DFT results

Formula; Space group; System; Functional; Bader charge of Se [e]; Shortest Se-Mo distance [Å]; Expansion normal to the sheet [Å]
molybdenum disilicide; I4/mmm; cleavage along a (001) plane doped with Se at Si sites, C11b structure, 2.44 Se per nm² or 1 per 4 primitive cells of the plane, neutral cell, cut between atomic planes 1.33 Å apart, with Si outermost on both sides, with Se in the crystal before cleaving; DFT (r2SCAN); -0.64; 2.617; 0.05